First-principles data

Compound & Case & Functional & Remark & Result \\
\hline
SiH$_{2}$I* on Co/Si-terminated CoSi(100) precovered with 8.5 Cl*/nm² & simulation cell of 1.17 nm² in the surface plane & rev-vdW-DF2 & the surface itself rearranges; the layer rearranges into a higher form than its reference, and a lower one may exist & adsorbate net charge from Bader charge analysis 0.15 e; work function shift upon adsorption -0.03 eV; harmonic ν$_{max}$ of the adsorbate 2190 1/cm \\
HNMe2 adsorbed on β-Si3N4(0001) with 6.0 Si-H and 6.0 NH per nm² & coverage 0.67 per nm², intact & r2SCAN+rVV10 & - & Q$_{Bader}$(adsorbate), net 0.02 e; shift in the local vacuum level above the surface upon adsorption -0.27 eV \\
WF6 adsorbed on fluorinated bixbyite In2O3(111), with 10.1 F per nm² & coverage 0.56 per nm², intact & r2SCAN+rVV10 & one of several forms of this termination; a bond of the surface opens & Q$_{Bader}$(adsorbate), net -0.12 e; shift in the local vacuum level above the surface upon adsorption 0.00 eV \\
Cl* on Si-terminated NbSi$_{2}$(10-12) pre-covered with 5.2 Cl nm⁻² & simulation cell of 1.53 nm² in the surface plane & rev-vdW-DF2 & - & adsorbate net charge from Bader charge analysis -0.72 e; work function shift upon adsorption 0.19 eV; harmonic ν$_{max}$ of the adsorbate 306 1/cm \\
SiHCl2 adsorbed on Ru/Si-terminated CsCl-type RuSi(110) precovered with 14.4 Si per nm² & 0.97 nm² cell & rev-vdW-DF2 & - & adsorbate net charge from Bader charge analysis -0.24 e; work function shift upon adsorption 0.47 eV; harmonic ν$_{max}$ of the adsorbate 2134 1/cm \\
TaHCp2 adsorbed on N-terminated ε-TaN(10-11) & - & rev-vdW-DF2 & an adsorbate's ring lies on the surface, and has nearly left its metal; some starts fell apart, so it may be short-lived & adsorbate net charge from Bader charge analysis -0.70 e \\
AlH$_{3}$Cl(ads) on RuAl(110) with Al/Ru termination & - & rev-vdW-DF2 & - & adsorbate net charge from Bader charge analysis -0.12 e; work function change upon adsorption at one adsorbate per 1.01 nm² 0.30 eV; harmonic ν$_{max}$ of the adsorbate 1723 1/cm \\
CHCN(ads) on CoSi$_{2}$(110) with Co/Si termination & - & rev-vdW-DF2 & - & adsorbate net charge from Bader charge analysis -1.35 e; work function change upon adsorption at one adsorbate per 1.21 nm² -0.32 eV; harmonic ν$_{max}$ of the adsorbate 3045 1/cm \\
CF$_{3}$C(O)O on Ir(100) & - & rev-vdW-DF2 & - & adsorbate net charge from Bader charge analysis -0.53 e; work function change upon adsorption at one adsorbate per 1.19 nm² 0.09 eV; harmonic ν$_{max}$ of the adsorbate 1535 1/cm \\
SiH2Cl2 adsorbed on Si-terminated TaSi2(10-12) precovered with 7.9 Br per nm² & 1.53 nm² cell & rev-vdW-DF2 & the surface itself rearranges; an adsorbed state may be short-lived; it may split as it lands; the layer has a lower arrangement that the search missed; may include a further rebuilding of the surface & adsorbate net charge from Bader charge analysis 0.00 e; work function shift upon adsorption -0.12 eV; harmonic ν$_{max}$ of the adsorbate 2218 1/cm \\
atomic chlorine adsorbed on rhodium (211) with chlorine preadsorbed at 5.6 atoms/nm² & simulation cell of 1.07 nm² in the surface plane & rev-vdW-DF2 & - & adsorbate net charge from Bader charge analysis -0.37 e; work function shift upon adsorption 0.01 eV; harmonic ν$_{max}$ of the adsorbate 227 1/cm \\
atomic H on the (0001) facet of Ru precovered with 2.5 MeCp ligands per square nanometre & simulation cell of 1.59 nm² in the surface plane & rev-vdW-DF2 & - & adsorbate net charge from Bader charge analysis -0.28 e; work function shift upon adsorption 0.01 eV; harmonic ν$_{max}$ of the adsorbate 1114 1/cm \\